When SrCaFe4As4 (Cmmm) is calculated with LDA, the ΔH_f is -0.66 eV atom⁻¹.
When AgGaTe2 (I-42d) is calculated with LAK (remark: doubtful: it includes the strain energy of another functional's geometry), the ΔH_f is -0.34 eV atom⁻¹. Experiment gives it a formation enthalpy of -119.6 kJ/mol (298 K, EMF).
We ran r2SCAN on NaNSiO (R3m) (remark: doubtful) and found that its ΔH_f is -0.69 eV atom⁻¹.
We ran LDA on tetragonal thallium indium diselenide (I4/mcm) and found that its ΔH_f is -0.47 eV atom⁻¹.
We ran WC on NbZrN2 (P-6m2) and found that its ΔH_f is -1.59 eV atom⁻¹.
When Mo3NbN4 (P4/mmm) is calculated with r2SCAN+D3(BJ)-ATM, the ΔH_f is -0.40 eV atom⁻¹.
When Ta2RuAl5 (P4/mmm) is calculated with LAK (remark: doubtful: it includes the strain energy of another functional's geometry), the ΔH_f is -0.27 eV atom⁻¹.
We ran r2SCAN on ZrSiC2 (R3m) and found that its ΔH_f is 0.29 eV atom⁻¹.
We ran PET-OMAD-S (machine-learned potential) on Zn3Au (Fm-3m) and found that its ΔH_f is -0.12 eV atom⁻¹. Experiment gives Zn3Au (Pm-3n) a formation enthalpy of -93.8 kJ/mol (298 K).
When TaWNb2 (F-43m) is calculated with PBEsol, the ΔH_f is -0.04 eV atom⁻¹.
We ran PBEsol on KCuP (P63/mmc) and found that its ΔH_f is -0.23 eV atom⁻¹.
We ran PBE on TiVC2 (P-4m2) (remark: doubtful: it includes the strain energy of another functional's geometry) and found that its ΔH_f is -0.08 eV atom⁻¹.
When Sc2InGaN4 (Cmmm) is calculated with r2SCAN, the ΔH_f is -1.07 eV atom⁻¹.
We ran PBE on CaZn3O4 (P-43m) and found that its ΔH_f is -1.75 eV atom⁻¹.
When RuAlN2 (P-4m2) is calculated with r2SCAN (remark: doubtful: it includes the strain energy of another functional's geometry), the ΔH_f is -0.42 eV atom⁻¹.
When Ba2RuTaO6 (Fm-3m) is calculated with PBEsol, the ΔH_f is -2.61 eV atom⁻¹.
We ran r2SCAN on WRuN (R3m) and found that its ΔH_f is 0.05 eV atom⁻¹.
When cadmium metagermanate ilmenite is calculated with LDA, the ΔH_f is -1.77 eV atom⁻¹.
When AlBNAs (R3m) is calculated with PBEsol, the ΔH_f is -0.60 eV atom⁻¹.
When CuTaW2 (P4mm) is calculated with SevenNet-0 (machine-learned potential), the ΔH_f is 0.05 eV atom⁻¹.
When Li2CuPb (F-43m) is calculated with PBEsol, the ΔH_f is -0.22 eV atom⁻¹.
When ZrScNi4Si4 (Cmmm) is calculated with PBEsol, the ΔH_f is -0.88 eV atom⁻¹.
When ordered Mg0.5Zn0.5O (Cm) is calculated with PBEsol, the ΔH_f is -2.10 eV atom⁻¹.
When CaGe2 (I4/mmm) is calculated with PBEsol, the ΔH_f is -0.21 eV atom⁻¹.